Simulation summary

formula, system, method, remark, "E_B(Co 2p3/2) (E_F = 0, calibrated to one experimental line) [eV]"
adsorbate-free Co (0001) facet, "surface Co atom (bonded to 9 Co, and to B of the adsorbate; level with the adsorbate-free surface's top heavy atom) beside the adsorbed product of the step B2H6 → H* + B2H5* (B2H6 dissociates at its B-H bond), coverage 1.19 per nm²", r2SCAN ΔSCF on r2SCAN+rVV10 geometries, "its lab check passed, but had no case like this; its calibration, in a metal, may not carry over; the product may have lower forms; about the mean of a spin-split line", 778.36
Si-terminated bare CoSi2(111) surface (outermost trilayer Si-Co-Si), "surface Co atom (bonded to 7 Si, and to Ti of the adsorbate; 0.5 Å below the adsorbate-free surface's top heavy atom) beside intact adsorbed TiI4, coverage 0.91 per nm²", RPBE ΔSCF on r2SCAN+rVV10 geometries, "its lab check passed, but had no case like this; partly dissociated, with a bond stretched by over 18%; its calibration, in a metal, may not carry over; at best metastable, as a reacted form is lower", 778.86
clean TiN(100) slab, "Co atom (in C6H5CoO; bonded to 6 C, and to Ti of the surface) of the adsorbed product of the step CoCp(CO)2 → Co(C5H5)(CO)* + CO*, coverage 0.86 per nm²", r2SCAN ΔSCF on r2SCAN+rVV10 geometries, "its lab check passed, but had no case like this; its calibration, in a metal, may not carry over; the product may have lower forms; less sure for a transition metal in a compound", 778.79